First-principles data

formula, case, theory, remark, result
amorphous Ga-Zn mixed oxide with a molar Ga-to-Zn ratio of 1:5, "H atom (neighbours Ga at 1.65 Å (which has 3 O), Zn at 1.79 Å (3 O); nearest O at 2.83 and 2.83 Å) at an O vacancy holding one H (charge +1; as H on metal; the missing O was bonded to 1 Ga and 2 Zn; nearest metals Ga at 1.8 Å, Zn at 1.9 Å, Zn at 2.4 Å, Zn at 3.3 Å and Zn at 3.6 Å)", LAK on r2SCAN geometries, "such values missed their lab check, which had only other elements; a learned potential made the glass", ²H NMR quadrupolar coupling parameter C_Q 0.082 MHz; quadrupolar asymmetry parameter ηQ 0.14
formation of 2 H* from surface-bound H2 on the (211) facet of Rh with an adlayer of 2.2 acetylacetonate ligands per nm², "1.78 nm² cell, acac: acetylacetonate", RPBE//rev-vdW-DF2, it may split as it lands, "intrinsic activation energy of the surface step, from the adsorbed reactant 0.03 eV"
borosilicate glass with an atomic ratio B:Si = 4:15 (modeled as Si30B8O72), "reaction Si-O + H2 → Si-H + H-O of one molecule with one Si-O bond, attack on Si bonded to 4 O, cleaving one typical 1.62 Å bond to O that bridges 2 Si at 136°", rev-vdW-DF2 on r2SCAN+rVV10 geometries, not checked against measurements; the glass is a bond-switching model, E(pre-reaction complex) − E(empty glass) − E(free molecule) 0.15 eV
"O vacancy plus 2 H near the a-HfO2/a-SiO2 heterointerface, model 2", "depth in a-HfO2 = 1.0 Å, relative to interface 1", r²SCAN, one site in one model; the passivant doesn't stay bonded at the defect; a nearby site is lower; a lower state of another sort isn't counted; the same calculation in HSE06 missed its lab check, +4/+2 trap level above the valence band edge of amorphous HfO2 1.92 eV